Computed values

Q: What does LDA give for Al on the Ga site (site 2 of 2) in In2GeGa2Te5 in Cm (site fraction 1/6)?
A: The density of states within about 0.4 eV of the Fermi level is 0.369 states/eV per atom.

Task: estimate the HSE06 result for a neutral vacancy on the O sublattice in CoK5SeO2 in P4/mmm (36-atom supercell) (remark: doubtful: the run may have ended in a false, metastable or unconverged electronic or spin state).
Answer: computed widest gap near the Fermi level 1.569 eV and computed gap between filled and empty levels 0.000 eV

Task: estimate the PET-OMat-S (machine-learned potential) result for Mo2Ta2C3 in C2/m.
Answer: volume 12.0 Å³/atom

Task: estimate the r2SCAN result for a neutral Si vacancy in a sheet of SiP (64-atom cell, P-rich).
Answer: formation energy 3.04 eV

Task: estimate the MACE-MPA-0 (machine-learned potential) result for AlNiP in F-43m.
Answer: longitudinal speed of sound in a polycrystal 5.991 km/s, transverse speed of sound in a polycrystal 2.353 km/s and elastic Debye temperature 331.4 K

Q: What does SevenNet-0 (machine-learned potential) give for the (100) facet of Cu9Ag in Cmmm (d_slab = 3.6 Å)?
A: The surface energy is 1.40 J/m2.

Task: estimate the PBEsol result for S substituting for As (site 2 of 2) in TaNb3As2P2 in C2 (1 in 8).
Answer: density of states within about 0.4 eV of the Fermi level 0.268 states/eV per atom

As measured, undoped GeS2 (amorphous) has an optical gap of 3.07 eV (298 K, Tauc gap).
Task: estimate the AM05 result for Au on the Ge site in GeS2 in I-42d (site fraction 1/10).
Answer: computed widest gap near the Fermi level 1.168 eV and computed gap between filled and empty levels 0.000 eV

Q: What does TASK give for the (110) surface of Si2CGe in Fmm2 (6.5 Å film)?
A: The electron affinity is 4.48 eV.

Task: estimate the r2SCAN result for the (11-20) surface of Ta3TiC4 in R-3m (6.2 Å film).
Answer: density of states within about 0.2 eV of the Fermi level 0.420 states/eV per atom

Q: What does EAM (force field) give for the (10-10) facet of Cu2AgPd3 in P-3m1 (d_slab = 7.1 Å)?
A: The surface energy is 1.55 J/m2.

Task: estimate the HSE06 result for the (110) facet of NiPtCo4 in Pmm2 (d_slab = 8.2 Å) (remark: doubtful: it includes the strain energy of another functional's geometry).
Answer: surface energy 1.59 J/m2

Task: estimate the HSE06 result for the (010) facet of Y6Sb5Se in C2/m (d_slab = 19.2 Å).
Answer: computed band gap 0.00 eV

Task: estimate the r2SCAN result for the (110) facet of InTlF3 in C2/m (d_slab = 12.5 Å).
Answer: electron affinity 3.21 eV

Task: estimate the r2SCAN result for Fe on the Pd site (next to 8 Pd, 2 W and 2 Zn) in ZnPd6W in P4/mmm (site fraction 1/24).
Answer: density of states within about 0.4 eV of the Fermi level 0.435 states/eV per atom, spin polarisation near the Fermi level -26.05 %, net spin moment of the cell 0.795 μB and largest spin moment on one atom 2.932 μB

Q: What does SOGGA give for InPd2SbBi in C2/m?
A: The density of states within about 0.4 eV of the Fermi level is 0.351 states/eV per atom.

Q: What does HSE06 give for the (001) surface of LaBiO4 in C2/c (8.3 Å film)?
A: The computed smallest direct gap is 2.423 eV.

Task: estimate the PBEsol+DMFT result for Nb3Cd2 in Fmmm.
Answer: computed band gap 0.00 eV

Task: estimate the rMS-RPBEl result for the (110) surface of PtAg2Cu3 in Pmmm (4.4 Å film) (remark: doubtful: it includes the strain energy of another functional's geometry).
Answer: surface energy 1.10 J/m2

Task: estimate the r2SCAN result for Te on the Si site in C40 CrSi2 in P6222 (site fraction 1/18).
Answer: net spin moment of the cell 2 μB and largest spin moment on one atom 0.672 μB

Q: What does PET-OMat-S (machine-learned potential) give for Li substituting for Ga in Fe4GaAl5 in P4/mmm (1 in 4)?
A: The substitution energy is -0.80 eV.

Task: estimate the PBEsol result for a neutral Hf interstitial in SrHf2N3 in Immm (30-atom cell, from the pure elements).
Answer: formation energy 5.50 eV

Task: estimate the r2SCAN+rVV10 result for the (100) facet of ZnCu3Ni4 in I4/mmm (d_slab = 7.9 Å) (remark: doubtful).
Answer: density of states within about 0.2 eV of the Fermi level 1.366 states/eV per atom

Task: estimate the PBEsol result for the (100) facet of perovskite VGdO3 (d_slab = 11.2 Å) (remark: not the ground state).
Answer: magnetic moment 1.79 μB/atom

Task: estimate the AM05 result for Zr on the Nb site in NbTlOF4 in C2 (site fraction 1/4) (remark: doubtful: it includes the strain energy of another functional's geometry).
Answer: substitution energy 0.47 eV

Q: What does PBEsol give for Zr on the Ti site in AlGaNbTi in Pmmm (site fraction 1/8)?
A: The substitution energy is 0.23 eV.

Task: estimate the PBEsol result for Cd substituting for Ru in NbRu2Al in Fm-3m (1 in 16).
Answer: substitution energy 2.85 eV

Task: estimate the optB86b-vdW result for Sn3Au2Pd in R-3c.
Answer: density of states within about 0.4 eV of the Fermi level 0.379 states/eV per atom

Task: estimate the HSE03 result for Cr2CeCSi2 in P4/mmm.
Answer: density of states within about 0.4 eV of the Fermi level 0.631 states/eV per atom

Q: What does r2SCAN give for Cr on the Ge site in CoMn2Ge in F-43m (site fraction 1/8) (remark: doubtful)?
A: The density of states within about 0.4 eV of the Fermi level is 0.405 states/eV per atom, the spin polarisation near the Fermi level is -4.96 %, the net spin moment of the cell is 64 μB and the largest spin moment on one atom is 3.724 μB.

Q: What does PBEsol give for the (100) facet of Sn4CoFe in I422 (d_slab = 12.6 Å)?
A: The density of states within about 0.2 eV of the Fermi level is 0.916 states/eV per atom, the spin polarisation near the Fermi level is -43.35 % and the largest spin moment on one atom is 1.761 μB.

Task: estimate the HSE06 result for Lu3LaO6 in Cm.
Answer: bulk modulus 138 GPa